Simulation summary

PET-OMAD-S (machine-learned potential) predicts that Ga2Al2SnO8 (C2/m) (+3% uniaxial strain along [001]) has an energy relative to the unstrained cell of 6.870 meV/atom and a uniaxial stress, positive in tension of 6.598 GPa.
PET-OMAD-S+D3(BJ) (machine-learned potential) gives HfZrO4 (Cmmm) (+3% uniaxial strain along [001]) an energy relative to the unstrained cell of 11.80 meV/atom and a uniaxial stress, positive in tension of 10.23 GPa.